Computed values

Task: estimate the HSE06 result for Gd3YIr6Ga2 in R3m.
Answer: calculated bandgap energy 0.00 eV

Task: estimate the LDA result for MnFeAl2 in P4/mmm.
Answer: calculated bandgap energy 0.00 eV

Task: estimate the LDA result for Ga3NSb2 in Pmm2 (on the lattice of Ga3NAs2).
Answer: calculated bandgap energy 0.00 eV

Task: estimate the HSE12 result for cubic Sn2Sc6O in Fm-3m.
Answer: calculated bandgap energy 0.00 eV

In experiments on V2CGe (MAX phase, P63/mmc) at ambient pressure, the band gap is 0 eV (a metal, no gap).
Task: estimate the HSE06 result for hexagonal V2CGe in P63/mmc (pressure: 6 GPa).
Answer: calculated bandgap energy 0.00 eV

Q: What does HSE06 give for Sc4Se3STe2 in C2 (+2% biaxial strain in the (010) plane)?
A: The calculated bandgap energy is 1.64 eV.

Q: What does HSE06 give for cubic SnZrRa2O6 in Fm-3m (biaxial ε∥ = +2%, (001) plane)?
A: The calculated bandgap energy is 5.13 eV.

Q: What does PBEsol give for trigonal ordered Mg1.5Hg0.5MnTe3 in P3m1 (remark: not the ground state)?
A: The calculated bandgap energy is 0.25 eV.

Task: estimate the vdW-DF3-opt1 result for rhombohedral RbBrF2 in R-3m.
Answer: calculated bandgap energy 2.70 eV

Task: estimate the r2SCAN result for hexagonal AgHf4N2S in P-6m2.
Answer: calculated bandgap energy 0.00 eV

Q: What does HSE06 give for tetragonal Pt4Ru2Sc3Zr3 in I4/mmm?
A: The calculated bandgap energy is 0.00 eV.

Task: estimate the PBEsol result for W2SiGe in Cmmm.
Answer: calculated bandgap energy 0.00 eV

Task: estimate the GLLB-SC result for monoclinic AlBr2 in C2/m.
Answer: calculated bandgap energy 4.81 eV

In experiments on ZnS (P63mc), the band gap is 3.85 eV (4H).
Task: estimate the optB88-vdW result for 4H-ZnS in P63mc.
Answer: calculated bandgap energy 1.99 eV

Q: What does LAK give for ZnIr2S4 in Fd-3m (on the lattice of ZnIr2Se4)?
A: The calculated bandgap energy is 1.30 eV.

Task: estimate the HSE06 result for trigonal SrRbSbCl6 in P312.
Answer: calculated bandgap energy 4.47 eV

Task: estimate the HSE06 result for rhombohedral ordered In0.25Ga0.75P0.25As0.75 in R3m (+2% uniaxial deformation along [1-100]).
Answer: calculated bandgap energy 0.74 eV

Task: estimate the PBEsol result for monoclinic ordered Cd0.25Hg0.25Zn0.5Te in Cm.
Answer: calculated bandgap energy 0.42 eV

Q: What does DD-RSH-CAM give for monoclinic Ca6Se3Te2S in C2/m?
A: The calculated bandgap energy is 3.26 eV.

Task: estimate the r2SCAN result for tetragonal ordered Pd4Te0.5S0.5 in P-4.
Answer: calculated bandgap energy 0.00 eV

Task: estimate the r2SCAN result for Zr2Co2Ag in Immm (+0.75% biaxial strain in the (001) plane).
Answer: calculated bandgap energy 0.00 eV

Q: What does PBEsol+D3(BJ) give for tetragonal B2NP in P-4m2 (biaxial ε∥ = +3%, (110) plane)?
A: The calculated bandgap energy is 0.78 eV.

Task: estimate the r2SCAN result for rhombohedral TlCsO2 in R-3m.
Answer: calculated bandgap energy 1.40 eV

Task: estimate the HSE06 result for orthorhombic CaCs2I3Cl in Immm.
Answer: calculated bandgap energy 5.13 eV